Computed values

1. tetragonal Sr4As2O(001) with a M'-type GdTaO4(11-1) overlayer: r2SCAN+rVV10 with HSE06 band edges (remark: 4f levels left out) VBO (GdTaO4 relative to Sr4As2O) -3.90 eV, CBO (GdTaO4 relative to Sr4As2O) -0.05 eV
2. Nb(110)–Ti-terminated PbTiO3(100) (tetragonal perovskite structure) interface: r2SCAN+rVV10 interface spacing 1.69 angstrom
3. Fm-3m Ir(100) on P-3m1 HfSe2(0001): r2SCAN+rVV10 shortest nearest-neighbour distance across the interface 2.39 angstrom, interfacial dipole energy 0.59 eV
4. monoclinic AlGa3N4(010) [wurtzite (11-20)] with an orthorhombic ZnGeN2(010) overlayer: r2SCAN+rVV10 with HSE06 band edges VBO (ZnGeN2 relative to AlGa3N4) 0.01 eV, CBO (ZnGeN2 relative to AlGa3N4) -0.46 eV
5. Fm-3m PbTe(100) on R-3m Ba2PCl(10-14): r2SCAN+rVV10 with HSE06 band edges VBO (PbTe relative to Ba2PCl) 0.78 eV
6. Al0.3125In0.6875P–Ga0.25In0.75P heterointerface, pseudomorphic on InP(001): HSE06 + spin-orbit coupling CBO (Ga0.25In0.75P relative to Al0.3125In0.6875P) -0.374 eV, VBO (Al0.3125In0.6875P relative to Ga0.25In0.75P) -0.124 eV, computed Eg(In0.6875Al0.3125P) 1.835 eV, computed Eg(In0.75Ga0.25P) 1.337 eV
7. a-HfO2–crystalline Ir3Hf interface, with 7 interfacial O atoms per nm²: r2SCAN (remark: a learned potential made the glass) vacuum WF of the gate electrode with the dielectric removed 5.024 eV, W_sep (unrelaxed) 3.870 J m⁻²
8. hexagonal TaSi2(0001) on top of CsCl-type VTc(111): r2SCAN+rVV10 interfacial work of separation 4.94 J m⁻², shortest nearest-neighbour distance across the interface 2.35 angstrom, work function of TaSi2 minus that of VTc 0.23 eV
9. Cmcm NiB(110) on Fm-3m K2O(111): r2SCAN+rVV10 shortest nearest-neighbour distance across the interface 3.05 angstrom, interfacial dipole energy 2.73 eV
10. cubic YPt3(111) on top of trigonal Se(10-10): r2SCAN+rVV10 shortest nearest-neighbour distance across the interface 2.39 angstrom, interfacial dipole energy -0.47 eV
11. cubic BP(110) with a tetragonal Si3Ge(112) [diamond structure (110)] overlayer: r2SCAN+rVV10 with HSE06 band edges VBO (Si3Ge relative to BP) 0.21 eV, CBO (Si3Ge relative to BP) -0.91 eV
12. a-ZrO2–LuZr interface: r2SCAN (remark: a learned potential made the glass; this method failed a lab check: effective work function on HfO₂) effective work function 3.636 eV